DFT results

Cs2CuAlCl6 (P4/mmm); DFT-PBE; crystal density 3.409 g/cc; nearest-neighbor distance averaged over all atoms 2.614 Å; a 4.947 Å; lattice parameter c 11.32 Å; mean first-shell distance at the Cl site 2.426 Å